Calculated properties

Calculations on Lu2GaBiO6 (lutetium gallium bismuth oxide) [P-6m2] with revTPSS yield a mh* (harmonic average over directions) of 0.909 m_e.

With rev-vdW-DF2, we obtain for F2OSn2 [C2/m] a mh* (harmonic average over directions) of 0.696 m_e.